Simulation summary

DFT (r2SCAN) run on SrScGa2Al2 in #164 finished: resistivity × MFP, worst axis = 18.4 ×10⁻¹⁶ Ω m²
r²SCAN+rVV10 run on Tl2CaCeSe4 in #10 finished: calculated minimum direct band gap = 0.34 eV, calculated band-gap energy (incl. SOC) = 0.17 eV
DFT (r2SCAN) run on Y2Au6Si3 in #189 finished: spectral position of the reflectivity minimum = 440 nm, reflectivity at the dip = 38 %
hybrid DFT (HSE06) run on K3MnCl5 in I4/mcm finished: calculated minimum direct band gap = 5.70 eV
DFT (r2SCAN) run on Co2Ni3 in C2/m finished: formation energy per atom = 0.09 eV atom⁻¹
DFT (r2SCAN) run on ThMgIr4 in #216 finished: intraband plasma frequency = 2.42 eV, rms Fermi velocity ⟨v_F²⟩^(1/2) = 2.60 ×10⁵ m/s, product of electrical resistivity ρ and carrier mean free path λ = 25.5 ×10⁻¹⁶ Ω m²
r²SCAN+U run on FeF3 (iron trifluoride) in #227 finished: average Bader volume of Fe = 7.2 Å^3, average Bader volume of F = 14.8 Å^3
r²SCAN+rVV10 run on Y3Bi2Se in #71 finished: Vzz at the Bi nucleus = -1.55 ×10²¹ V/m², asymmetry parameter η of the Bi EFG tensor = 0.10, Bi quadrupolar coupling constant CQ (absolute value) = 15.8 MHz, highest nuclear quadrupole resonance frequency of bismuth = 2.63 MHz, Vzz at the Se nucleus = -2.72 ×10²¹ V/m², asymmetry parameter η of the Se EFG tensor = 0.08
DFT (r2SCAN) run on Li2Ta2O3F6 in #152 finished: VB1–VB2 splitting = 0.00 eV
r²SCAN+rVV10 run on CaLa2BiN in #123 finished: Vzz at the Ca nucleus = -7.31 ×10²¹ V/m², asymmetry parameter η of the Ca EFG tensor = 0.00, Ca quadrupolar coupling constant CQ (absolute value) = 7.21 MHz, highest nuclear quadrupole resonance frequency of calcium = 1.54 MHz, Vzz at the La nucleus = -31.1 ×10²¹ V/m², asymmetry parameter η of the La EFG tensor = 0.06
r²SCAN+rVV10 run on K2TiI4Cl2 in #12 finished: VB1–VB2 splitting = 0.26 eV
DFT (r2SCAN) run on YNi3P2 in #12 finished: intraband plasma frequency = 2.24 eV, rms Fermi velocity ⟨v_F²⟩^(1/2) = 2.25 ×10⁵ m/s, product of electrical resistivity ρ and carrier mean free path λ = 23.9 ×10⁻¹⁶ Ω m², smallest intraband plasma frequency = 1.82 eV, maximum plasma frequency = 2.83 eV, resistivity scaling figure of merit ρλ for the best axis = 16.6 ×10⁻¹⁶ Ω m²
r²SCAN+rVV10 run on C24H16N2 in #2 finished: VB1–VB2 splitting = 0.40 eV
r²SCAN+rVV10 run on CsTi2Br9 in P2/c finished: Cs 5p orbital occupancy per atom = 6.0, barycentre of the filled part of the Cs 5p band referenced to the valence band edge Ev = -6.80 eV, Ti 3d orbital occupancy per atom = 2.5, Br 4p orbital occupancy per atom = 5.3, barycentre of the filled part of the Br 4p band referenced to the valence band edge Ev = -1.74 eV
hybrid DFT (HSE06) run on Eu2ZnCoO2S2 in #156 finished: calculated band-gap energy = 0.75 eV
hybrid DFT (HSE06) run on Co3GeSe5 in #10 finished: calculated band-gap energy = 0.00 eV
DFT (r2SCAN) run on ScMnRu in Imma finished: small-sphere absorption in water over the 400–700 nm range = 12 μm²/μm³, small-sphere absorption in water over the 700–1350 nm range = 4.2 μm²/μm³
r²SCAN+rVV10 run on C7H8FNO2S in #14 finished: C 2p orbital occupancy per atom = 2.9, barycentre of the filled part of the C 2p band referenced to the valence band edge Ev = -4.68 eV, H 1s orbital occupancy per atom = 0.6, barycentre of the filled part of the H 1s band referenced to the valence band edge Ev = -5.73 eV, O 2p orbital occupancy per atom = 4.8, barycentre of the filled part of the O 2p band referenced to the valence band edge Ev = -3.29 eV
DFT (r2SCAN) run on Pt2Si in P-62m finished: colour parameter L* = 81, CIELAB red-green coordinate a* = -2, yellowness (b*) = 3, colour coordinate C* (CIELAB) = 4
r²SCAN+rVV10 run on KLuBeTe3 in #63 finished: Lu quadrupolar coupling constant CQ (absolute value) = 713 MHz, highest nuclear quadrupole resonance frequency of lutetium = 150 MHz, Vzz at the Be nucleus = -0.24 ×10²¹ V/m², asymmetry parameter η of the Be EFG tensor = 0.86, Be quadrupolar coupling constant CQ (absolute value) = 0.304 MHz, highest nuclear quadrupole resonance frequency of beryllium = 0.169 MHz
DFT (r2SCAN) run on Sc6ZnAl3 in #11 finished: largest on-site spin moment (sphere-integrated) = 0.27 μB
DFT (r2SCAN) run on HfPdCu4 in #216 finished: V/N = 13.3 A^3/atom
r²SCAN+rVV10 shifted to the HSE06 gap run on GaCl (gallium(I) chloride) in #12 finished: static index of refraction (electronic only) = 2.57, optical dielectric constant = 6.63, n(589 nm) = 2.26, optical birefringence (λ → ∞) = 1.436, refractive-index anisotropy at 589 nm = 0.944, absorption threshold for vertical transitions at α = 1 μm⁻¹ = 1.33 eV
DFT (r2SCAN) run on YbCo5P3 in Pnma finished: calculated band-gap energy (incl. SOC) = 0.00 eV
hybrid DFT (HSE06) run on BiFe(BO3)2 in R-3 finished: calculated band-gap energy = 3.16 eV
DFT (r2SCAN) run on Ba2Re6S11 in #167 finished: distance between the nearest rhenium and sulfur atoms = 2.37 Å, distance between the nearest barium and sulfur atoms = 3.14 Å
DFT (r2SCAN) run on Sc4InSe6 in #63 finished: Bader partial charge averaged over Sc sites = 1.73 e, Bader partial charge averaged over In sites = 0.70 e, Bader partial charge averaged over Se sites = -1.27 e
DFT (r2SCAN) run on La9In3C2 in #164 finished: interstitial electron count per f.u. = 0.09
r²SCAN shifted to the HSE06 gap run on Cs2ZrGe2O7 in #15 finished: refractive index along c* at a wavelength of 589 nm = 1.78, refractive index na at 589 nm = 1.84, refractive index n along [010] at λ = 589 nm = 1.85
DFT (r2SCAN) run on Pd8CuTe2 in #71 finished: small-sphere absorption in water over the 400–700 nm range = 20 μm²/μm³, small-sphere absorption in water over the 700–1350 nm range = 4.2 μm²/μm³
DFT (r2SCAN) run on Sr2ErCu2GaO7 in #46 finished: bulk modulus divided by modulus of rigidity = 1.88, P-wave velocity VP = 5.62 km/s, speed of sound (transverse waves) = 3.14 km/s, Debye sound velocity vD = 3.49 km/s, Debye temp. = 445 K, minimum lattice thermal conductivity = 1.2 W m-1 K-1
r²SCAN+rVV10 run on BiAuS2 in #13 finished: distance between the nearest gold and sulfur atoms = 2.28 Å, distance between the nearest bismuth and sulfur atoms = 2.66 Å